DFT results

We ran rVV10 on Ne (Im-3m) and found that its conduction-band effective mass is 0.75 m_0. Experimentally, Ne (solid, Fm-3m) has an electron mass of 0.5 m_e (from Wannier series of CH3I impurity, impurity exciton spectra). When montroydite (HgO) (Pnma) (-2.4% biaxial strain in the (010) plane) is calculated with rev-vdW-DF2, the conduction-band effective mass is 0.77 m_0.